Computed values

Calculations on the (010) surface of Cs3AsSe4 (Pnma) (ending in Cs over Se) with r2SCAN+rVV10 yield a surface relaxation Δz of the outer Cs atoms (relative to the slab center, outward positive) of -0.07 Å. With r2SCAN meta-GGA, we obtain for the (100) surface of ZrNbO4 (I41md) (ending in O over ZrNbO2) a surface relaxation Δz of the outer O atoms (relative to the slab center, outward positive) of -0.08 Å. With r2SCAN meta-GGA, we obtain for the (011) surface of CaV3Sb4 (Fmmm) (ending in Sb over Sb) a surface relaxation Δz of the outer Sb atoms (relative to the slab center, outward positive) of -0.32 Å. With r2SCAN meta-GGA, we obtain for the (110) barium divanadate surface (C2/m) (O-terminated, with O and Ba beneath) a surface relaxation Δz of the outer O atoms (relative to the slab center, outward positive) of -0.28 Å. With r2SCAN meta-GGA, we obtain for a (100) slab of Zr₄GaSi (zirconium gallium silicide) (I422) (terminated by a half-occupied layer of GaSi, with 2 Zr beneath) a surface relaxation Δz of the outer Ga atoms (relative to the slab center, outward positive) of -0.11 Å and a surface relaxation Δz of the outer Si atoms (relative to the slab center, outward positive) of -0.15 Å. Calculations on the (111̄) β-cupric pyrophosphate surface (O-terminated, with O beneath) with r2SCAN meta-GGA yield a surface relaxation Δz of the outer O atoms (relative to the slab center, outward positive) of -0.48 Å. Calculations on the (021) surface of Ba4In2O7 (Cmcm) (ending in half a plane of In over Ba) with r2SCAN+rVV10 yield a surface relaxation Δz of the outer In atoms (relative to the slab center, outward positive) of -0.65 Å. With r2SCAN meta-GGA, we obtain for a (001) slab of Y₃Zn₄Ga₄ intermetallic (Immm) (Ga-terminated, with 2 Zn beneath) a surface relaxation Δz of the outer Ga atoms (relative to the slab center, outward positive) of -0.21 Å. With r2SCAN meta-GGA, we obtain for a (0001) slab of Sc₄Ru₃Al intermetallic (R3̄m) (terminated by a half-occupied layer of Al, with Sc beneath) a surface relaxation Δz of the outer Al atoms (relative to the slab center, outward positive) of -0.34 Å. Calculations on a (001) slab of NdPdSn intermetallic (Pnma) (PdSn-terminated, with Nd beneath) with r2SCAN meta-GGA yield a surface relaxation Δz of the outer Sn atoms (relative to the slab center, outward positive) of 0.02 Å and a surface relaxation Δz of the outer Pd atoms (relative to the slab center, outward positive) of -0.34 Å. With r2SCAN meta-GGA, we obtain for the (111) CsCl-type CdSm surface (terminated by a half-occupied layer of Cd, with Sm beneath) a surface relaxation Δz of the outer Cd atoms (relative to the slab center, outward positive) of -0.33 Å. Calculations on the (111̄) BaGe₂F₆ surface (C2/c) (F-terminated, with Ge (out of GeF), F (out of GeF), F and Ge beneath) with r2SCAN meta-GGA yield a surface relaxation Δz of the outer F atoms (relative to the slab center, outward positive) of -1.40 Å.